r2SCAN+rVV10 gives K2CeHo2S6 [C2/m] a nearest neighbours (Ce–S) of 2.72 Å, a nearest neighbours (Ho–S) of 2.72 Å and a nearest neighbours (K–S) of 3.19 Å.
r2SCAN gives CsIn3O5 [Pnma] an electrons per atom (filled shells, Cs 5p) of 5.9, a band centre from the valence band top (filled shells, Cs 5p) of -6.96 eV, an electrons per atom (filled shells, In 5s) of 0.6, a band centre from the valence band top (filled shells, In 5s) of -4.35 eV, an electrons per atom (filled shells, In 5p) of 0.7 and a band centre from the valence band top (filled shells, In 5p) of -2.69 eV.
r2SCAN predicts that tetragonal spinel LiZnNbO4 [P4322] has a bulk over shear modulus of 2.38, a longitudinal sound speed of 6.28 km/s, a transverse sound speed of 3.26 km/s, a mean sound speed of 3.65 km/s, a Debye temperature of 488 K and a minimum lattice thermal conductivity of 1.4 W/(m K).
r2SCAN predicts that the 99Ru nuclear gamma resonance (NGR) spectrum of CaCoRuO6 [P312] has an isomer shift against Ru metal (Ru) of 0.43 mm/s, a quadrupole coupling (Ru) of -0.46 mm/s, a field gradient Vzz (Ru) of -5.89 ×10²¹ V/m² and a field gradient's asymmetry (Ru) of 0.03.